Computed values

compound  theory  remark  mixing energy relative to Ta and W in the Im-3m structure [meV per atom]
D03 TaW3  PBEsol  doubtful: it includes the strain energy of another functional's geometry  -96.75